Computed values

Within r²SCAN, cubic pyrochlore Y2Ge2O7 is found to have a r2SCAN electronic dielectric constant of 4.08.